DFT results

When Al(dmap)(CH3)2 adsorbed on Cu(111) (dmap: 1-dimethylamino-2-propoxide) is calculated with rev-vdW-DF2, the smallest bond length between O of the adsorbate and Cu of the surface is 2.16 angstrom, the aluminum–carbon bond length in the adsorbate is 1.97 angstrom, the d_max(C-C) within the adsorbate is 1.55 angstrom, the aluminum–oxygen bond length in the adsorbate is 1.82 angstrom, the carbon–oxygen bond length in the adsorbate is 1.44 angstrom and the aluminum–nitrogen bond length in the adsorbate is 2.06 angstrom. When (Ga + Mo)-doped rutile TiO2 (8-f.u. cell, Ti sites substituted with 2 Ga and 1 Mo) (lowest-energy configuration found, relaxed at zero stress, space group Imm2, ideal rutile axes a ≤ b, single domain, clamped, 0 K) is calculated with LDA (remark: the same calculation in r2SCAN+rVV10 missed its lab check; the cell is polar, so this may be a frozen ferroelectric's response; undoped rutile TiO2 comes out much too soft), the ⟨εs⟩ is 79.8, the static κ along the a axis is 87.0, the static relative permittivity along the b axis is 87.0 and the c-axis static κ is 65.3. We ran r²SCAN+rVV10 on one Ni atom on free-standing monolayer 1H-WS2 with two S vacancies, one in each face and as close as they can be (remark: not checked against measurements) and found that its energy barrier for passing through the monolayer from the landing site is 2.70 eV. When rutile TiO2 with 2 Ti replaced by Sc and 2 O by Cl in a supercell of 8 formula units (lowest arrangement found, stress-free, space group Imma) is calculated with r²SCAN+rVV10 (remark: not checked against measurements), the effective coordination number of Sc is 5.5, the Δr_max(Sc) from the ideal site is 0.00 angstrom, the Δr_max(O) from the ideal site is 0.24 angstrom and the Δr_max(Cl) from the ideal site is 0.16 angstrom. We ran PBEsol ΔSCF on r²SCAN+rVV10 geometries on a C atom (bonded to 3 H and C) of intact adsorbed EtSH on dried a-SiO2 with strained, exposed Si atoms and 1.4 free OH groups per nm² (adsorption density 0.69 nm⁻²) (remark: its lab check passed, but had no case like this; one small patch, and a learned potential made the glass; the surface is metastable, as it has a lower form; at best metastable, as a reacted form is lower) and found that its C 1s core-electron binding energy (CEBE) from the adsorbate-free substrate's vacuum level on a scale anchored to one measured line is 291.27 eV. We ran ωB97M-V//ωB97X-D3(BJ) on the electron-attachment-induced cleavage of vapor-phase Zr(GeH3)Cl3 into neutral Zr(GeH3)Cl2 and the atomic chlorine anion (remark: not checked against measurements) and found that its reaction threshold energy from thermochemistry at 0 K is 1.48 eV. We ran PW6B95-D3(BJ)//ωB97X-D3(BJ) on the gas-phase abstraction Si(CH3)3(N(CH3)2) + CH3 → Si(CH2)(CH3)2(N(CH3)2) + CH4 and found that its ΔrH(298 K) is -19.2 kJ mol⁻¹. When an individual Ir ad-atom on Ir(111) whose topmost layer has one in four atoms replaced by Cu is calculated with transition-state theory on PBEsol with r²SCAN+rVV10's prefactor (remark: not checked against measurements; the added element's arrangement is assumed; the prefactor is assumed, and may be tenfold off), the kex per path, adatom ↔ surface atom (T = 25 °C) is 2.9e-14 s⁻¹, the kex per path, adatom ↔ surface atom (T = 100 °C) is 4.9e-09 s⁻¹, the kex per path, adatom ↔ surface atom (T = 250 °C) is 0.0044 s⁻¹ and the kex per path, adatom ↔ surface atom (T = 400 °C) is 8.8 s⁻¹. When a W atom (bonded to 3 O at 2.06 to 2.27 Å and 5 W at 2.65 to 3.13 Å; in the electrode's outer plane) in a stack of W(110)/amorphous HfO2/W(110) with an excess of 6.2 O atoms nm⁻² is calculated with r²SCAN (remark: one small model of the interface; the stack has a lower, rebuilt form), the Bader partial charge q of tungsten (ground state) is 0.66 e. We ran HSE06 on technetium substituting for hafnium in monoclinic HfO₂ (P2₁/c, No. 14) (net spin 1 μB at charge +2 and 2 μB at charge +1) and found that its mass-weighted displacement ΔQ between charge states +2 and +1 is 2.26 amu^½ Å and its largest shift in atomic position between the relaxed +2 and +1 charge states is 0.11 angstrom. We ran HSE06 on r²SCAN geometries on an O atom (bonded to 2 In and 2 Zn; 3.21 Å from the defect) at an O vacancy (charge +2; the missing O was bonded to 3 In and 1 Zn; nearest metals In at 2.4 Å, In at 2.4 Å, In at 2.4 Å, Zn at 2.9 Å and In at 3.2 Å) in amorphous InGaZnO_x (In/Ga/Zn molar ratio 3/1/2) (remark: such values missed their lab check; a learned potential made the glass) and found that its oxygen-17 quadrupolar coupling C_Q is -2.32 MHz. When randomly distributed H interstitials in Ta (elemental tantalum) (Im-3m) (mean over directions with stationary atoms, 6.0 defects for every 100 sites of the host lattice) is calculated with LDA + Kubo-Greenwood on PBEsol geometries (remark: not checked against measurements), the residual resistivity ρ0 is 4.3 micro-ohm cm and the specific residual resistivity of the defects ρ0/c is 0.72 μΩ cm per % of sites. When the Cl-adatom defect on free-standing monolayer GeS in the puckered phase is calculated with rev-vdW-DF2 (remark: not checked against measurements), the binding energy of the free neutral atom to the sheet (positive if bound) is 2.15 eV. When Rh on Zr's site in monoclinic ZrO2 (P21/c) (net spin 3 μB at charge +2 and 2 μB at charge +1) is calculated with r²SCAN (remark: the same atoms are lower as another defect), the mass-weighted displacement ΔQ between charge states +2 and +1 is 1.53 amu^½ Å and the largest shift in atomic position between the relaxed +2 and +1 charge states is 0.15 angstrom. When a freestanding 0.99-nm-thick (0001)-oriented thin film of Co (cobalt metal) (P6_3/mmc) (5-layer slab at 300 K, current in the [11-20] direction) is calculated with r²SCAN on rescaled PBEsol geometries (remark: not checked against measurements; a lower magnetic state may have been missed), the conductance per unit width in the ballistic limit is 15.3 G₀/nm, the area-specific ballistic conductance G_bal/A is 1.19 ×10¹⁵ S/m², the ballistic conductance per unit area normalised by its bulk value is 1.12, the CRTA conductivity divided by the bulk value at identical τ is 1.16 and the majority-spin fraction of the ballistic conductance is 48 %. When interstitial B in alpha-quartz GeO2 (P3121) (with the pure elements as reservoirs) is calculated with r²SCAN with HSE06 band edges (remark: a lower state may be missing; not converged with the cell's size; the guest may have taken a host atom's site; not checked against measurements), the defect formation energy with EF halfway between the VBM and CBM is -1.20 eV and the energetically most favorable charge state, Fermi level halfway between VBM and CBM is 1 e. We ran B2GP-PLYP-D3(BJ)//ωB97X-D3(BJ) on the gas-phase dissociative ionization e⁻ + SiPh(OMe)3 → SiPh(OMe)2⁺ + OCH3 + 2 e⁻ (remark: not checked against measurements) and found that its reaction threshold energy from thermochemistry at 0 K is 10.84 eV. When Ta at the coincidence interface of Rh(111) with Al-terminated α-Al2O3(0001) (substituting on the most compressed Rh site, one solute atom per 0.75 nm², matched at 3:1 surface cells, rotated by 30°, Al2O3 strained by -2.2% and -2.2%) is calculated with r²SCAN (remark: not checked against measurements; an idealized interface, with no sites tried inside the Al2O3; the cell's two interfaces act on each other across the thin layer; the host has moments that may be an artifact), the energy of the segregated solute minus that of the solute on a substitutional site in bulk Rh is 0.22 eV. We ran one-shot HSE06 on r²SCAN+rVV10 orbitals and geometries on an isolated Al2O3(100) slab of 4 cation layers built from the θ phase (C2/m) (Miller indices referred to a 11.8 × 2.9 × 5.6 Å cell, clean surface) (remark: not checked against measurements) and found that its surface energy γ (mean of both faces) is 0.67 J/m², its energy relative to the bulk α (corundum, R-3c) phase is 216.1 meV per cation and its energy of the crystal that it was cut from relative to the bulk α (corundum, R-3c) phase is 45.1 meV per cation. When anatase TiO2 with 2 Y for Ti and 2 interstitial H in 8 formula units (lowest arrangement found, stress-free, space group P1, the ideal anatase cell's axes a ≤ b, single domain at 0 K and fixed strain) is calculated with PBEsol (remark: the same calculation in r2SCAN+rVV10 missed its lab check; the anatase cell is partly reconstructed), the smallest principal component of the static permittivity tensor is 31.6, the middle eigenvalue of the static dielectric tensor is 45.3 and the largest principal static dielectric constant is 53.7. We ran r²SCAN-D4//ωB97X-D3(BJ) on the gas-phase dissociative ionization e⁻ + SiF3(OiPr) → SiF2(OiPr) + F⁺ + 2 e⁻ (remark: not checked against measurements) and found that its reaction threshold energy from thermochemistry at 0 K is 24.39 eV. We ran r²SCAN on Cl at an interstitial site in amorphous In-Ga-Zn oxide (In:Ga:Zn = 1:1:4 at. ratio) (charge -1, as a chloride ion, with Cl bonded to Zn at 2.50 Å, Zn at 2.83 Å, In at 2.84 Å) (remark: a learned potential made the glass) and found that its highest harmonic LVM wavenumber of the defect in a rigid host is 213 1/cm and its net Bader charge of that chlorine atom is -0.72 e. When B on Zr's site in HfZrO4 (P-1) (an ordered alloy) is calculated with DD-RSH-CAM, the d_min(B–O), q = +3 is 1.37 angstrom, the off-center displacement of B (charge state +3) is 1.32 angstrom, the d_min(B–O), q = 0 is 1.36 angstrom, the off-center displacement of B (charge state 0) is 1.31 angstrom, the d_min(B–O), q = -1 is 1.36 angstrom and the off-center displacement of B (charge state -1) is 1.29 angstrom. When the gas-phase electron-impact dissociative ionization MoO2ClBr + e⁻ → Br⁺ + MoO2Cl + 2e⁻ is calculated with PBE0-D3(BJ)//ωB97X-D3(BJ) (remark: not checked against measurements), the reaction threshold energy from thermochemistry at 0 K is 15.36 eV.